When tetragonal CaFeSi4O10 (P4/ncc) is calculated with r2SCAN+U, the volume per atom is 13 Å^3/atom.
We ran r2SCAN on hexagonal YMgAu (P-62m) and found that its ρ is 7.58 g/cc, its energy relative to competing phases is -35 meV atom⁻¹, its cohesive energy E_c is 3.82 eV/atom and its DOS at E_F is 0.70 per eV per atom.
We ran r2SCAN on Li2SrCu2P2 (R-3m) and found that its bulk modulus B is 65 GPa.
When the (101) surface of Li5ReN4 (Pmmn) is calculated with r2SCAN+rVV10, the surface energy γ is 0.9 J m-2.
We ran an independent-particle absorption spectrum (r2SCAN, shifted to HSE06's gap) on Bi2SeS2 (R-3m) and found that its calculated offset of the absorption edge above E_g is 0.53 eV, its Δn at 589 nm is 0.562 and its optical constant n at 589 nm is 4.35.
When the (0001) surface of rhombohedral ZnHfO3 (R-3) is calculated with r2SCAN, the E_vac − E_VBM is 6.7 eV.
When monoclinic CrP2O7 (P21) (start: HSE06) is calculated with G0W0@HSE06, the HSE06+G0W0 band gap is 2.87 eV, the minimum spin-conserving direct band gap (HSE06+G0W0) is 2.93 eV, the exchange splitting of the conduction band minimum from G0W0 on top of HSE06 is 1.53 eV and the exchange splitting of the valence band maximum from G0W0 on top of HSE06 is 0.34 eV.
When monoclinic Sr4SeS3 (C2/m) is calculated with r2SCAN+rVV10, the volume per atom is 28 Å^3/atom.
When rhombohedral La2ZnNiO6 (R-3) is calculated with r2SCAN+U, the shear modulus is 62 GPa and the Young's modulus E is 166 GPa.
We ran r2SCAN on hexagonal Mn3Fe3Ga2 (P-6m2) and found that its enthalpy of formation is -0.1 eV/atom.
We ran r2SCAN+rVV10 on tetragonal Ga4GeSb2Se (I-4) and found that its enthalpy of formation is -0.3 eV/atom.
We ran r2SCAN+rVV10 on the (110) surface of tetragonal Mg7Au2In (P4/mmm) and found that its surface energy γ is 0.9 J m-2.
When monoclinic CuMnO2 (transition: Néel) is calculated with HSE06 fit to orders, the mean-field Néel temperature T_N from HSE06 energy mapping is 149 K, the HSE06 Weiss constant from a fit to ordered spin states is -164 K, the magnon bandwidth from HSE06 energy mapping is 19 meV and the spin-wave speed c from a spin model fitted to HSE06 energies of magnetic orderings is 8.2 km s⁻¹.
When the (010) surface of orthorhombic Gd2TiO5 (Pnma) is calculated with r2SCAN, the surface energy γ is 1.1 J m-2.
When Pr4N3Br (P63/mmc) is calculated with r2SCAN (remark: 4f moments left out), the net magnetization is 0.0 μB per atom.
We ran r2SCAN on Hf2Ti3C4 (C2/m) and found that its bulk modulus B is 203 GPa.